* orthorhombic WGeSi (space group Amm2), neutral W-on-Ge antisite (W(Ge)) (next to 2 Ge, 3 Si and 5 W), 24-site supercell, all Δμ = 0 relative to the elemental phases: r2SCAN+SOC (remark: doubtful: it includes the strain energy of another functional's geometry) formation energy 2.53 eV
* trigonal In2Al4NAs5 (space group P3m1), neutral In-on-Al antisite (In(Al)) (site 2 of 4), 36-site supercell, all Δμ = 0 relative to the elemental phases: DFT (r2SCAN) (remark: doubtful: it includes the strain energy of another functional's geometry) formation energy 0.66 eV
* monoclinic ordered Cd0.4Zn0.6Se0.2Te0.8 (space group Cm), neutral Zn-on-Te antisite (Zn(Te)) (site 4 of 4), 30-site supercell, all Δμ = 0 relative to the elemental phases: PET-OMat-S (machine-learned potential) formation energy 3.15 eV
* trigonal Zr3CN2 (space group P-3m1), neutral H at an interstitial site (H(i)), 24-site supercell, all Δμ = 0 relative to the elemental phases: PET-OMAD-S (machine-learned potential) formation energy 1.03 eV
* Hf2ZrSeS5, neutral Se-on-S antisite (site 2 of 3) in a sheet, 36-atom cell, from the pure elements: PET-OMAD-S (machine-learned potential) formation energy 0.41 eV
* β-InSe (space group P63/mmc), neutral In vacancy, 32-atom cell, In-rich: MACE-MPA-0+D3(BJ) (machine-learned potential) formation energy 2.18 eV
* Sc2CO (space group P-6m2), neutral Li interstitial, 32-atom cell, from the pure elements: DFT (PBE) formation energy 0.52 eV
* rhombohedral InAl5N6 (space group R3), neutral vacancy on the Al sublattice (V(Al)) (site 2 of 3), 24-site supercell, all Δμ = 0 relative to the elemental phases: AM05 (remark: doubtful: it includes the strain energy of another functional's geometry) formation energy 9.81 eV
* paraelectric antimony sulfide iodide, neutral vacancy on the Sb sublattice (V(Sb)), 24-site supercell, all Δμ = 0 relative to the elemental phases: PET-OMat-S+D3(BJ) (machine-learned potential) formation energy 2.27 eV
* rhombohedral TiVO3 (space group R3c), neutral O self-interstitial (O(i)), 40-site supercell, all Δμ = 0 relative to the elemental phases: AM05 (remark: not the ground state; doubtful: it includes the strain energy of another functional's geometry) formation energy -1.65 eV
* ScInN2 (space group P3m1), neutral O interstitial, 36-atom cell, from the pure elements: MACE-MPA-0 (machine-learned potential) formation energy 0.13 eV
* stishovite (SiO2) (space group P42/mnm), neutral Si vacancy, 24-atom cell, Si-rich: DFT (PBE) (remark: doubtful: it includes the strain energy of another functional's geometry) formation energy 13.41 eV
* cubic ordered Al0.75Ga0.25P (space group P-43m), neutral vacancy on the P sublattice (V(P)), 32-site supercell, all Δμ = 0 relative to the elemental phases: DFT (PBE) formation energy 4.07 eV
* monoclinic ordered Ge0.5Si0.5O2 (space group Pc), neutral vacancy on the Si sublattice (V(Si)), 24-site supercell, all Δμ = 0 relative to the elemental phases: PBE+D3(BJ) (remark: doubtful: it includes the strain energy of another functional's geometry) formation energy 14.00 eV
* rhombohedral ZrNbCN (space group R3m), neutral Zr-on-Nb antisite (Zr(Nb)), 28-site supercell, all Δμ = 0 relative to the elemental phases: DFT (r2SCAN) formation energy -1.11 eV
* tetragonal potassium iron trifluoride (space group I4/mcm), neutral vacancy on the F sublattice (V(F)) (site 2 of 2), 30-site supercell, all Δμ = 0 relative to the elemental phases: DFT (PBEsol) formation energy 5.11 eV